Calculated properties

Calculations on the (101) tetragonal PrAg₈Al₄ surface (space group I4/mmm) with r2SCAN (remark: on the PrAg2Al2 side of (101), next to Pr) yield a r2SCAN activation energy for H₂ dissociation from the gas phase of 0.002 eV, an E_a(H₂* dissociation, r2SCAN) of 0.19 eV and an E_TS(H₂ dissociation, r²SCAN) of 0.00 eV.
Calculations on the (001) tetragonal VSiAs surface (space group P4/nmm) with r2SCAN (remark: on (001), next to As) yield a r2SCAN activation energy for H₂ dissociation from the gas phase of 1.094 eV, an E_ads(dissociated H₂, adjacent fragments, r2SCAN) of -0.07 eV and an E_TS(H₂ dissociation, r²SCAN) of 1.09 eV.
With r2SCAN, we obtain for the (101) surface of Ruddlesden-Popper Sr3Fe2O6 (space group I4/mmm) (remark: on (101), next to Fe and O) a r2SCAN activation energy for H₂ dissociation from the gas phase of 0.168 eV, an E_a(H₂* dissociation, r2SCAN) of 0.29 eV, an E_TS(H₂ dissociation, r²SCAN) of 0.17 eV and an E_ads(dissociated H₂, adjacent fragments, r2SCAN) of -0.53 eV.
With r2SCAN, we obtain for the (010) surface of triclinic Fe₂(CH₄N₂S)₂(NO)₄(S₂O₃) (space group P-1) (remark: on (010), next to Fe) a r2SCAN activation energy for H₂ dissociation from the gas phase of 1.543 eV and an E_TS(H₂ dissociation, r²SCAN) of 1.54 eV.